Computed values

With PBEsol ΔSCF on r2SCAN+rVV10 geometries, we obtain for a surface Ti atom (bonded to H and 8 Si, and to C of the adsorbate; level with the adsorbate-free surface's top heavy atom) beside intact adsorbed AlEt3 on clean C54-TiSi2(001) (adsorbate coverage of 0.64 per nm²) (remark: its lab check passed, but had no case like this; the thin slab distorts; the surface is metastable, as it has a lower form; its calibration, in a metal, may not carry over) an EB(Ti 2p3/2) (EF = 0, calibrated to one experimental line) of 453.86 eV.